With r2SCAN, we obtain for trigonal Ta14HgGa3SnC10 (space group P3m1) a G-modulus of 127 GPa and an E of 320 GPa.